V3SbO10 in P4/n / r²SCAN+rVV10 / crystallographic density Dx 4.47 g cm⁻³ / decomposition energy (negative if stable) 61 meV per atom / cohesive energy (E_coh) 5.49 eV atom⁻¹
ullmannite-type IrSbSe / SCAN / crystallographic density Dx 11.00 g cm⁻³; vs lab value: density = 11.04 g/cm³ (pyrite type, 298 K, ordered, X-ray density)
MgSnAsP in R3m, #160 / r2SCAN / crystallographic density Dx 4.94 g cm⁻³ / decomposition energy (negative if stable) 188 meV per atom / cohesive energy (E_coh) 3.03 eV atom⁻¹ / electronic DOS g(EF) 0.40 per eV per atom
RhPdBeAl5 in P-6m2, #187 / r2SCAN / crystallographic density Dx 5.00 g cm⁻³ / decomposition energy (negative if stable) 84 meV per atom / cohesive energy (E_coh) 4.45 eV atom⁻¹ / electronic DOS g(EF) 0.15 per eV per atom
NaCaTi2W2Co4GeAs5 in Pm, #6 / r2SCAN / crystallographic density Dx 7.28 g cm⁻³ / decomposition energy (negative if stable) 21 meV per atom / cohesive energy (E_coh) 4.67 eV atom⁻¹
wurtzite GaAs in P63mc, #186 / r2SCAN / crystallographic density Dx 5.28 g cm⁻³ / decomposition energy (negative if stable) 11 meV per atom; vs lab value: GaAs (zincblende, F-43m): density = 5.32 g/cm³ (300 K)
Sc2Nb4C3N3 in P-3m1 / r2SCAN / crystallographic density Dx 6.68 g cm⁻³ / decomposition energy (negative if stable) 36 meV per atom / cohesive energy (E_coh) 7.19 eV atom⁻¹ / electronic DOS g(EF) 0.29 per eV per atom
Pd3SnO8 in Pm, #6 / r2SCAN / crystallographic density Dx 6.99 g cm⁻³ / decomposition energy (negative if stable) 18 meV per atom / cohesive energy (E_coh) 3.98 eV atom⁻¹
MnNiAl4 in I41/amd, #141 / r2SCAN / crystallographic density Dx 4.68 g cm⁻³ / decomposition energy (negative if stable) 106 meV per atom / cohesive energy (E_coh) 4.01 eV atom⁻¹ / electronic DOS g(EF) 0.33 per eV per atom
W4Fe5B6 in P4/mbm, #127 / r2SCAN / crystallographic density Dx 11.92 g cm⁻³ / decomposition energy (negative if stable) 11 meV per atom / cohesive energy (E_coh) 6.48 eV atom⁻¹ / electronic DOS g(EF) 0.31 per eV per atom
Ba2Al3BS8 in Pm / r2SCAN / crystallographic density Dx 2.98 g cm⁻³ / decomposition energy (negative if stable) 30 meV per atom / cohesive energy (E_coh) 4.74 eV atom⁻¹
Os7RhSi8 in R3 / r2SCAN / crystallographic density Dx 12.82 g cm⁻³ / decomposition energy (negative if stable) 40 meV per atom / cohesive energy (E_coh) 6.62 eV atom⁻¹ / electronic DOS g(EF) 0.40 per eV per atom